Compound  Case  Functional  Shortest nonbonded distance from adsorbate H to surface Cl [Å]
EtSH adsorbed on Si(100)-(2×1), with one Cl on each dimer atom  molecularly adsorbed at 0.85 per nm²  r²SCAN+rVV10  2.85